Calculated properties

CaRuNiSi2 in I-4m2, (100) surface, 4.0 Å film
functional: BLYP
remark: doubtful: it includes the strain energy of another functional's geometry
surface energy per unit area: 1.32 J m⁻²

Y-Ir-Pd compound Y4Ir2Pd in R-3m, #166, (0001) slab, thickness t = 15.6 Å
functional: hybrid DFT (HSE06)
remark: doubtful: it includes the strain energy of another functional's geometry
surface energy per unit area: 0.97 J m⁻²

CsFI(001) in I4/mmm, #139, thickness t = 10.5 Å
functional: r2SCAN+D3(BJ)
remark: doubtful: it includes the strain energy of another functional's geometry
surface energy per unit area: 1.10 J m⁻²

K2HfH6 (potassium hafnium hydride) in P-62m, #189, (10-10) slab, thickness t = 5.4 Å
functional: DFT (PBEsol)
surface energy per unit area: 0.44 J m⁻²

Ge2NaO6Sc pyroxene(001), thickness t = 8.0 Å
functional: HISS
remark: doubtful: it includes the strain energy of another functional's geometry
surface energy per unit area: 1.30 J m⁻²

Co-Cu-Al compound Co3CuAl4 in P4/mmm, #123, (110) slab, thickness t = 10.0 Å
functional: hybrid DFT (HSE06)
remark: doubtful: it includes the strain energy of another functional's geometry
surface energy per unit area: 2.13 J m⁻²

Hf3ZrBi2P2 (hafnium zirconium bismuth phosphide) in P3m1, #156, (11-20) slab, thickness t = 3.8 Å
functional: PET-OMAD-S (machine-learned potential)
surface energy per unit area: 1.18 J m⁻²

Zr4MnRh3 in P4/mmm, (110) surface, 9.1 Å film
functional: hybrid DFT (HSE06)
remark: doubtful: it includes the strain energy of another functional's geometry
surface energy per unit area: 1.81 J m⁻²

RbCuO2 (rubidium copper oxide) in Cmcm, #63, (100) slab, thickness t = 4.9 Å
functional: DFT (PBEsol)
surface energy per unit area: 0.19 J m⁻²

indium phosphide (InP) in P4_2/mnm, #136, (001) slab, thickness t = 10.4 Å
functional: Vashishta (force field)
surface energy per unit area: 0.54 J m⁻²
measured: InP (F-43m): surface energy 0.86 J/m² (single crystal, (110) face, indentation bend fracture)

BaPd4B (barium palladium boride) in Pnma, #62, (001) slab, thickness t = 6.0 Å
functional: SevenNet-0 (machine-learned potential)
surface energy per unit area: 0.69 J m⁻²

CoNbGe2 (cobalt niobium germanide) in P4/nmm, #129, (100) slab, thickness t = 7.4 Å
functional: DFT (LDA)
remark: doubtful: it includes the strain energy of another functional's geometry
surface energy per unit area: 2.10 J m⁻²